## Al4Sc3YN8 (space group Cm), neutral nitrogen vacancy (site 6 of 8), 48-site supercell
r2SCAN+D3(BJ) results
theoretical largest gap near E_F: 0.801 eV
theoretical HOMO-LUMO gap: 0.000 eV

## NiCoTi2Si2 (space group Pmc21)
HSE06 results
density of states within about 0.4 eV of the Fermi energy: 0.472 states/eV per atom

## CdMg2Se3 (space group Cc), arsenic incorporated on the selenium sublattice (site 2 of 3), 1 of 18 replaced
r2SCAN results
a-axis length: 7.337 Å
b lattice parameter: 12.83 Å
c: 7.300 Å
mean dopant–neighbour distance over the 4 closest atoms: 2.626 Å
per-atom volume change ΔV/V_0: 0.263 %

## Sn3In3Ir4 (space group P2/m)
r2SCAN results
a-axis length: 5.560 Å
b lattice parameter: 4.492 Å
c: 7.795 Å
ρ_calc: 12.53 g cm⁻³
mean NN distance: 2.714 Å
cell angle beta (conventional cell): 90.14 degrees